First-principles data

Calculations on Sr2CaGa2As4 (C2/m, no. 12) with DFT (r2SCAN) yield a mean Ga-site bond distance (CN = 4) of 2.540 Å.
With DFT-PBEsol, we obtain for Cu2ZnGa2S5 (Cm, no. 8) (remark: doubtful) a mean Ga-site bond distance (CN = 4) of 2.300 Å.